Computed values

Compound & Case & Method & Remark & Result \\
\hline
dissociation of adsorbed NH$_3$ into NH$_2$* and H* on the Ru/Si-terminated (110) surface of CsCl-type RuSi at a N precoverage of 6.2 nm⁻² & 0.97 nm² cell & rev-vdW-DF2 & this method missed its lab check on clean surfaces' barriers; the surface itself rearranges; any barrier to entering the layer is left out & transition-state energy relative to the gas-phase reactant 0.06 eV \\
CH$_3$CH$_2$I* → CH$_3$CHI* + H* on Ru(0001) precovered with 0.6 cymene nm⁻² & 1.59 nm² cell, cymene: p-cymene & rev-vdW-DF2 & this method missed its lab check on clean surfaces' barriers; any barrier to entering the layer is left out; only an estimate, as no saddle converged; further bonds break past the saddle; the top lies below the separated reactants or products & transition-state energy relative to the gas-phase reactant -0.92 eV \\
the reaction Mo(N(CH3)2)4* → Mo(CH3NCH2)(N(CH3)2)3* + H* on Si-terminated tetragonal MoSi2(112) precovered with 4.8 I per nm² & 1.65 nm² cell & RPBE//rev-vdW-DF2 & the layer rearranges into a higher form than its reference, and a lower one may exist; any barrier to entering the layer is left out & transition-state energy relative to the gas-phase reactant 1.78 eV \\
reaction Al(CH3)2Cl* → Al(CH3)2* + Cl* on Al-terminated γ-TiAl(110) precovered with 17.5 Al per nm² & 1.37 nm² cell & rev-vdW-DF2 & this method missed its lab check on clean surfaces' barriers & transition-state energy relative to the gas-phase reactant -0.79 eV; ΔE$_a$,app (covered − clean), with gas-phase reference states 0.31 eV \\
the reaction SiH3N(CH3)2* → SiH2N(CH3)2* + H* on Ni/Si-terminated NiSi(111) precovered with 1.9 acac per nm² & 1.54 nm² cell, acac: acetylacetonate & r2SCAN+rVV10//rev-vdW-DF2 & the same calculation in rev-vdW-DF2 missed its lab check on clean surfaces' barriers; the saddle has no imaginary mode on a rigid slab & transition-state energy relative to the gas-phase reactant -0.29 eV \\
the reaction SiHCl3* → SiHCl2* + Cl* on Co/Si-terminated CoSi(100) precovered with 1.9 (Cp) per nm² & 1.56 nm² cell & rev-vdW-DF2 & this method missed its lab check on clean surfaces' barriers; any barrier to entering the layer is left out; DFT didn't follow the whole path & transition-state energy relative to the gas-phase reactant -0.41 eV \\
conversion of adsorbed 1,3-cyclohexadiene into cyclo[CH$_2$CHCHCHCHCH]* and H* on Mo(110) precovered with 10.7 CO/nm² & 1.12 nm² cell, chd: 1,3-cyclohexadiene & RPBE//rev-vdW-DF2 & any barrier to entering the layer is left out & transition-state energy relative to the gas-phase reactant 3.55 eV \\
SiH$_4$(a) → SiH$_3$(a) + H(a) on Si-terminated t-WSi$_2$(112) predosed to a coverage of 16.9 F atoms/nm² & 1.24 nm² cell & rev-vdW-DF2 & this method missed its lab check on clean surfaces' barriers; the layer has a lower arrangement that the search missed; the surface itself rearranges; the layer rearranges into a higher form than its reference, and a lower one may exist; may include a further rebuilding of the surface & transition-state energy relative to the gas-phase reactant 1.55 eV; ΔE$_a$,app (covered − clean), with gas-phase reference states 1.32 eV \\
N$_2$H$_4$* decomposition to 2 NH$_2$* on the (211) surface of iridium already carrying 1.6 cyclopentadienyl (Cp) groups per square nanometer & 1.82 nm² cell & r2SCAN+rVV10//rev-vdW-DF2 & the same calculation in rev-vdW-DF2 missed its lab check on clean surfaces' barriers; any barrier to entering the layer is left out & transition-state energy relative to the gas-phase reactant -1.61 eV \\
splitting of surface-bound HCOOH into surface-bound CHOH and one oxygen adatom on rhodium (211) precovered with methylcyclopentadienyl at an areal density of 1.7 nm⁻² & 1.78 nm² cell & RPBE//rev-vdW-DF2 & the layer has a lower arrangement that the search missed; any barrier to entering the layer is left out & transition-state energy relative to the gas-phase reactant 0.77 eV \\
dissociation of adsorbed Ni(CH$_2$CHCH$_2$)$_2$ into adsorbed Ni(CH$_2$CHCH$_2$) and CH$_2$CHCH$_2$ on Si-terminated NiSi$_2$(111) with 7.8 preadsorbed Cl atoms per nm² & 1.15 nm² cell & rev-vdW-DF2 & this method missed its lab check on clean surfaces' barriers; the surface itself rearranges; the layer rearranges into a higher form than its reference, and a lower one may exist & transition-state energy relative to the gas-phase reactant 0.45 eV \\
reaction Ni(dmap)2* → Ni(dmap)* + dmap* on Al-terminated NiAl(100) & dmap: 1-dimethylamino-2-propoxide & RPBE//rev-vdW-DF2 & - & transition-state energy relative to the gas-phase reactant -3.47 eV \\
dissociation of adsorbed NbI$_5$ into NbI$_4$* and I* on Si-terminated NbSi$_2$(10-12) bearing 3.3 N(CH$_3$)$_2$ per nm² & 1.53 nm² cell & RPBE//rev-vdW-DF2 & the barrier may be too high, as the path starts above the reactants' lowest state; the saddle has no imaginary mode on a rigid slab; the surface itself rearranges; the layer rearranges into a higher form than its reference, and a lower one may exist; the search may have missed a lower arrangement of the layer & transition-state energy relative to the gas-phase reactant 1.61 eV; ΔE$_a$,app (covered − clean), with gas-phase reference states 2.86 eV \\
reaction Ru(acac)2(CO)2* → Ru(CH3C(O)CC(CH3)O)(acac)(CO)2* + H* on Al-terminated RuAl(100) precovered with 11.2 H per nm² & 1.61 nm² cell, acac: acetylacetonate & optB88-vdW//rev-vdW-DF2 & the same calculation in rev-vdW-DF2 missed its lab check on clean surfaces' barriers; the barrier may be far too high, as the path may not begin at the reactant's lowest pose; any barrier to entering the layer is left out & transition-state energy relative to the gas-phase reactant -3.30 eV \\
chlorine loss from adsorbed SiH$_2$Cl$_2$ (SiH$_2$Cl$_2$* → SiH$_2$Cl* + Cl*) on the Si-terminated C54-TiSi$_2$(111) slab carrying 3.7 preadsorbed N(CH$_3$)$_2$/nm² & 1.36 nm² cell & RPBE//rev-vdW-DF2 & the layer rearranges into a higher form than its reference, and a lower one may exist; any barrier to entering the layer is left out & transition-state energy relative to the gas-phase reactant 1.98 eV \\
the reaction Ni(CH2CHCH2)(Cp)* → Ni(cyclo[CCHCHCHCH])(CH2CHCH2)* + H* on Ni-terminated δ-Ni2Si(100) (axes b < a < c) precovered with 1.9 CH2CHCH2 per nm² & 1.05 nm² cell & RPBE//rev-vdW-DF2 & the barrier may be too high, as the path starts above the reactants' lowest state & transition-state energy relative to the gas-phase reactant 1.48 eV \\
reaction Si$_3$H$_8$* → SiH$_3$SiH$_2$SiH$_2$* + H* on Si-terminated PtSi(011) (axes b < a < c) precovered with 5.1 F per nm² & 1.58 nm² cell & rev-vdW-DF2 & this method missed its lab check on clean surfaces' barriers; any barrier to entering the layer is left out & transition-state energy relative to the gas-phase reactant -0.13 eV \\
Rh(CH$_2$CHCH$_2$)(CO)$_2$* scission to Rh(CH$_2$CCH$_2$)(CO)$_2$* + H* on Si-terminated RhSi (011) (MnP structure type, axis convention b < a < c) precovered by 20.2 Rh nm⁻² & 1.58 nm² cell & optB88-vdW//rev-vdW-DF2 & the same calculation in rev-vdW-DF2 missed its lab check on clean surfaces' barriers; the surface itself rearranges & transition-state energy relative to the gas-phase reactant -3.56 eV; ΔE$_a$,app (covered − clean), with gas-phase reference states -2.64 eV \\
reaction SiH2Cl2* → SiH2Cl* + Cl* on Si-terminated CoSi2(111) precovered with 2.7 Me-amd per nm² & 1.49 nm² cell, Me-amd: N,N'-dimethylacetamidinate & rev-vdW-DF2 & this method missed its lab check on clean surfaces' barriers; the layer has a lower arrangement that the search missed; the barrier may be too low, as DFT didn't follow the whole path; any barrier to entering the layer is left out & transition-state energy relative to the gas-phase reactant -0.57 eV \\
reaction Sc(Me-amd)Cp2* → Sc(Me-amd)(Cp)* + (Cp)* on Al/Sc-terminated Al3Sc(111) precovered with 10.3 Sc per nm² & 2.03 nm² cell, Me-amd: N,N'-dimethylacetamidinate & RPBE//rev-vdW-DF2 & the path may rise further; only an estimate, as no saddle converged & transition-state energy relative to the gas-phase reactant -1.25 eV \\
MoF$_5$* → MoF$_4$* + F* step on Mo$_3$Si(110) with Si termination and 14.8 F per nm² preadsorbed & 1.35 nm² cell & rev-vdW-DF2 & this method missed its lab check on clean surfaces' barriers; the layer has a lower arrangement that the search missed; the surface itself rearranges; the layer rearranges into a higher form than its reference, and a lower one may exist; may include a further rebuilding of the surface; only an estimate, as no saddle converged & transition-state energy relative to the gas-phase reactant 0.89 eV \\
reaction SiH$_2$Cl$_2$* → SiHCl$_2$* + H* on Si-terminated IrSi(011) (axes b < a < c) precovered with 19.1 Ir per nm² & 1.57 nm² cell & RPBE//rev-vdW-DF2 & the saddle is mainly another motion than the bond's breaking & transition-state energy relative to the gas-phase reactant 0.36 eV \\
the reaction Cu(Me-amd)* → Cu* + Me-amd* on Al-terminated θ-CuAl2(001) precovered with 2.7 CH3CH(CH2)CH3 per nm² & 1.46 nm² cell, Me-amd: N,N'-dimethylacetamidinate & r2SCAN+rVV10//rev-vdW-DF2 & the same calculation in rev-vdW-DF2 missed its lab check on clean surfaces' barriers; the saddle has no imaginary mode on a rigid slab; the surface itself rearranges; the search may have missed a lower arrangement of the layer & transition-state energy relative to the gas-phase reactant -4.92 eV \\
Ta(CH$_3$)$_3$Cl$_2$* dissociation into Ta(CH$_2$)(CH$_3$)$_2$Cl$_2$* and H* on Si-terminated TaSi$_2$(10-12) with 6.5 preadsorbed I atoms per nm² & 1.53 nm² cell & rev-vdW-DF2 & this method missed its lab check on clean surfaces' barriers; the surface itself rearranges; the layer rearranges into a higher form than its reference, and a lower one may exist; the search may have missed a lower arrangement of the layer & transition-state energy relative to the gas-phase reactant 1.80 eV \\
dissociation of adsorbed RhF$_6$ into adsorbed RhF$_5$ and F on Al/Rh-terminated RhAl(110) with 15.8 preadsorbed Al atoms per nm² & 1.01 nm² cell & optB88-vdW//rev-vdW-DF2 & the same calculation in rev-vdW-DF2 missed its lab check on clean surfaces' barriers; the surface itself rearranges; only an estimate, as no saddle converged; a reactant or product has no intact minimum & transition-state energy relative to the gas-phase reactant -9.91 eV \\
formation of SiCl$_2$I* and Cl* from adsorbed SiCl$_3$I on (010)-oriented ScSi with Sc/Si surface termination (Miller indices for c < a < b) & - & optB88-vdW//rev-vdW-DF2 & the same calculation in rev-vdW-DF2 missed its lab check; it probably has a faster way to split; only an estimate, as no saddle converged; a reactant or product has no intact minimum & transition-state energy relative to the gas-phase reactant -0.46 eV \\